Sc$_4$FeAl$_3$(110) (P4/mmm), 9.1 Å thick layer / r2SCAN / density of states within about 0.2 eV of the Fermi level 0.686 states/eV per atom / spin polarisation near the Fermi level -16.83 % / largest spin moment on one atom 2.493 μB
YPd$_3$Se$_4$ (Pm$\bar{3}$n), neutral interstitial H atom ($\mathrm{H_{i}}$), 32-atom simulation cell, with respect to the elemental phases / optB88-vdW / defect formation energy 1.60 eV
Ta$_2$Mo$_3$ (I4/mmm), neutral Mo vacancy ($\mathrm{V_{Mo}}$) (8-fold site), 25-atom host supercell, Mo-rich regime / r2SCAN+D3(BJ)+SOC (remark: doubtful: it includes the strain energy of another functional's geometry) / defect formation energy 3.74 eV
Y$_3$Cu$_2$Ga$_9$ (C2/m), Ge-for-Ga substitution ($\mathrm{Ge_{Ga}}$) (6-fold site), on 1 of 18 sublattice sites / PBEsol / density of states within about 0.4 eV of the Fermi level 0.317 states/eV per atom
SnGe$_2$ (Cm), Sb-for-Ge substitution ($\mathrm{Sb_{Ge}}$) (site 6 of 8), on 1 of 24 sublattice sites / r2SCAN+SOC (remark: doubtful: it includes the strain energy of another functional's geometry) / substitution energy 0.52 eV
Y$_3$ScAg$_2$(101) (P4/mmm), 10.2 Å thick layer / LDA / work function 2.94 eV
Y2AuCuSi2 (P-6m2), neutral Au vacancy, 24-atom cell, from the pure elements / MACE-MPA-0 (machine-learned potential) / defect formation energy 1.75 eV
TaN (P$\bar{6}$2m), Ir-for-Ta substitution ($\mathrm{Ir_{Ta}}$) (6-fold site), on 1 of 18 sublattice sites / TASK / density of states within about 0.4 eV of the Fermi level 0.124 states/eV per atom